Simulation summary

We ran r²SCAN on PtHg2 in P4/mmm and found that its unscreened free-carrier plasma energy ħω_p is 6.47 eV, its lowest principal unscreened plasma frequency is 5.57 eV, its negative of the ratio of the real to the imaginary part of the permittivity at 633 nm is 0.35, its fraction of incident sunlight absorbed by an opaque specimen is 37 %, its luminous transmittance of a 10 nm thick film is 42 % and its width of the hyperbolic region is 0.14 eV.
We ran r²SCAN on Al4Ca3Si6 in P-3m1 and found that its lightness in the CIE L*a*b* color space is 72, its CIELAB a* (+ red, − green) is 1, its CIE b* is -5 and its chroma C* is 5.
When ZnCu2Pt5Y2 in P4/mbm is calculated with r²SCAN, the distance between the nearest platinum and copper atoms is 2.51 Å, the distance between the nearest yttrium and copper atoms is 2.64 Å and the distance between the nearest platinum and zinc atoms is 2.76 Å.
We ran r²SCAN on MnMg6S8 in Fm-3m and found that its number of electrons in occupied 3d states per Mn atom is 5.3, its mean energy of the filled manganese 3d states measured from the valence band edge is -3.07 eV, its number of electrons in occupied 3p states per S atom is 5.3 and its mean energy of the filled sulfur 3p states measured from the valence band edge is -2.21 eV.
We ran r²SCAN on OsRa2H6 in Fm-3m and found that its formation energy from the elements is -0.6 eV per atom.
We ran r²SCAN on ZnIn2SnP4 in I-42m and found that its formation energy from the elements is -0.3 eV per atom.
We ran r²SCAN on Y5CS5 in C2/m and found that its C_abs/V of a small sphere in water (400–700 nm) is 8.3 μm²/μm³ and its C_abs/V of a small sphere in water (700–1350 nm) is 13 μm²/μm³.
When TbFrTe2 in R-3m is calculated with r2SCAN+rVV10, the distance between the nearest terbium and tellurium atoms is 3.11 Å and the distance between the nearest francium and tellurium atoms is 3.84 Å.